Calculated properties

## PdAg₃Sn₄ (P2/m)
r2SCAN+rVV10 results
DOS within ~0.2 eV of EF: 0.329 states/eV per atom

## BaTeF₆ (Fdd2), under uniaxial strain of -1% in the [010] direction
HSE06@PBE results
calculated electronic band gap: 7.16 eV

## ScCdInO₄ (R3m), at a pressure of 10 GPa
DFT (PBEsol) results
static relative permittivity: 12.0

## ordered Ga₀.₅Al₀.₅N (P3m1), under uniaxial strain of +2% in the [1-100] direction
GW (G0W0 from PBE) results
calculated direct band gap: 3.774 eV